Calculated properties

crystal  space group  method  remark  result
LaNiGeSi2  I4mm  r2SCAN  metallic, and in good metals electrons carry most of the heat  ratio of bulk to shear moduli (K/G) 1.67; longitudinal acoustic velocity 5.60 km s⁻¹; transverse elastic wave velocity vt 3.23 km s⁻¹; average speed of sound 3.58 km s⁻¹; characteristic Debye temperature Θ 410 K; minimum lattice thermal conductivity κ_min 0.99 W/mK
Mg3Ag4  I4/mmm  r2SCAN  -  absorptive part of the interband relative permittivity at 0.5 eV 78; absorptive part of the interband relative permittivity at 0.75 eV 24; absorptive part of the interband relative permittivity at 1 eV 9.8; absorptive part of the interband relative permittivity at 1.25 eV 5.5; absorptive part of the interband relative permittivity at 1.5 eV 4.2; absorptive part of the interband relative permittivity at 2 eV 12